Calculated properties

Calculations on a free-standing ZrO$_2$ slab (parent phase: tetragonal P42/nmc, orientation: (100), cation layers: 8) (reference cell for hkl: 3.6 × 3.6 × 5.2 Å, adsorbate loading per face: 3 H$_2$O per 37 Å²) with r2SCAN+rVV10 (remark: not checked against measurements) yield an energy relative to the bulk monoclinic (P21/c) phase and free H2O at 0 K of 27.4 meV per cation and an energy of the crystal that it was cut from relative to the bulk monoclinic (P21/c) phase of 60.9 meV per cation.
Calculations on a free-standing (101) film of 2 cation layers cut from tetragonal (P42/nmc) Hf0.5Zr0.5O2 (indexed on a 3.6 × 3.6 × 5.2 Å cell, Hf and Zr in alternate planes, with 4 H2O taken up on each face per 45 Å² cell) with LDA on r2SCAN+rVV10 geometries (remark: not checked against measurements) yield an energy relative to the bulk monoclinic (P21/c) phase and free H2O at 0 K of -388.6 meV per cation and an energy of the crystal that it was cut from relative to the bulk monoclinic (P21/c) phase of 84.7 meV per cation.
With r2SCAN+rVV10, we obtain for a free-standing (100) film of 2 cation layers cut from polar orthorhombic (Pca21) HfO2 (polar axis c, with 2 H2O taken up on each face per 25 Å² cell) (remark: not checked against measurements) an energy relative to the bulk monoclinic (P21/c) phase and free H2O at 0 K of -6.2 meV per cation and an energy of the crystal that it was cut from relative to the bulk monoclinic (P21/c) phase of 44.8 meV per cation.